According to r2SCAN+rVV10, K2Au2P2Se6 (space group C2/m) has a first-order pressure coefficient of the electronic gap of -58.2 meV/GPa, a theoretical band-gap deformation potential dE_g/d ln V of 1.42 eV, a theoretical dE_g^dir/d ln V of 0.16 eV and a K of 24.4 GPa.
At the r2SCAN+rVV10 level, BaMnSnSe₄ (space group Fdd2) shows a first-order pressure coefficient of the electronic gap of -16.7 meV/GPa, a theoretical band-gap deformation potential dE_g/d ln V of 0.53 eV, a theoretical dE_g^dir/d ln V of 0.53 eV, a logarithmic volume derivative of the magnetic moment of 0.05 and a K of 31.8 GPa.